bare Ru(0001) surface, surface Ru atom (bonded to 9 Ru, and to N of the adsorbate; 0.1 Å above the adsorbate-free surface's top heavy atom) beside intact adsorbed NF3, surface coverage 0.99 nm⁻² | PBEsol ΔSCF on r2SCAN+rVV10 geometries (remark: its lab check passed, but had no case like this; at best metastable, as a reacted form is lower) | Ru 3d5/2 core-electron binding energy (CEBE) from EF on a scale anchored to one measured line: 279.84 eV | ruthenium 3d5/2 core-electron binding energy shift (ΔCEBE) from the same level in the substrate: -0.16 eV